Calculated properties

Au2ScMgSi2 (space group P-6m2) by DFT (PBEsol) => density of states within about 0.4 eV of the Fermi level 0.303 states/eV per atom
ordered Cd0.6Hg0.4Te(100) surface (space group Imm2), slab thickness = 6.9 Å by DFT (PBEsol) => calculated band gap 1.2 eV
ordered Zr0.25Ti0.75Te2, point defect V_Te^{0} (next to 2 Ti and 1 Zr) in a sheet, 36-atom host supercell, chemical potentials taken from the elemental phases by HSE06 hybrid DFT (remark: doubtful: it includes the strain energy of another functional's geometry) => formation energy 2.1 eV
PdAu2In6 (space group Immm) by r2SCAN meta-GGA => lattice constant a 4.622 Å, lattice constant b 6.504 Å, lattice constant c 13.79 Å, density 9.530 g/cm³, mean distance to the nearest neighbour 2.784 Å, shortest distance between two atoms 2.761 Å
Ag2RhMg3(101) surface (space group P4/mmm), slab thickness = 9.1 Å by HSE06 hybrid DFT => calculated band gap 0.0 eV
Li2NbVSe4 (space group P-6m2) by vdW-DF3-opt1 (remark: doubtful: it includes the strain energy of another functional's geometry) => formation energy -1.1 eV/atom
RuTlCs2F6(110) surface (space group Fm-3m), slab thickness = 13.0 Å by r2SCAN meta-GGA => ionization energy 3.9 eV
CuIr9V2 (space group P4/mmm), neutral antisite vanadium on the Cu sublattice, 48-atom host supercell, chemical potentials taken from the elemental phases by r2SCAN meta-GGA => formation energy -2.6 eV
CoHfSi (space group P4/nmm), point defect Si_i^{0}, 24-atom host supercell, chemical potentials taken from the elemental phases by r²SCAN+rVV10 => formation energy 3.3 eV
MoNb2Hf(110) surface (space group P4/mmm), slab thickness = 6.8 Å by HSE06 hybrid DFT => work function 4.6 eV
rock-salt scandium monoselenide (space group Fm-3m), point defect Zn_Sc, 1-in-16 replacement by r2SCAN meta-GGA => density of states within about 0.4 eV of the Fermi level 0.576 states/eV per atom
La4RhPd (space group P4/mcc), (101) surface, 4.7 Å film by r²SCAN+SOC (remark: doubtful: it includes the strain energy of another functional's geometry) => surface energy 0.7 J/m2
Al6GaBN8 (space group F-43m), point defect V_N^{0} (next to 3 Al and 1 Ga), 32-atom host supercell, chemical potentials taken from the elemental phases by r2SCAN meta-GGA => formation energy 5.5 eV
BaP3 (space group C2/m), Sb substituting for P (3-fold site), 1 in 24 by DFT (PBEsol) => substitution energy 0.8 eV
ordered W0.5Mo0.5Ge, (11-20)-oriented film, roughly 10 Å in thickness, outermost Ge sites occupied by Si by HSE06 hybrid DFT => work function 4.2 eV
gamma titanium monoaluminide, point defect As_Al, 6.25% As-doped by r2SCAN meta-GGA => density of states within about 0.4 eV of the Fermi level 0.754 states/eV per atom